First-principles data

The band of the umbrella of CH3 bonded to Si (3 modes per cell) at the reacting site before the step O-SiMe3* + SiH(NMe2)3 → O-SiH(NMe2)2* + SiMe3(NMe2) (earlier: SiMe3(NMe2) binds at O-H and loses NMe2 as HNMe2) on hydroxylated α-cristobalite SiO2(101) (single silanols, 4.9 OH/nm²) (1.6 nm² per periodic cell) was studied in PBEsol (remark: not checked against measurements; rough, from few k-points), where its IR intensity per cell summed over both in-plane directions equals 97 km/mol.